Computed values

gallium aluminum antimonide (GaAlSb$_2$) (space group R3m), (11$\bar{2}$0) slab, 6.6 Å film | PBE+D3(BJ) | surface energy per unit area 0.7 J m⁻²
CrFeSeTe (space group P3m1), (11$\bar{2}$0) slab, 7.7 Å film | PBEsol | surface energy per unit area 0.8 J m⁻²
CdZnSSe (space group R3m), (11-20) surface, 6.1 Å film | PBE | surface energy per unit area 0.3 J m⁻²
intermetallic SrMg$_2$Bi$_2$ (space group P$\bar{3}$m1), (11$\bar{2}$0) slab, 9.7 Å film | PBE | surface energy per unit area 0.5 J m⁻²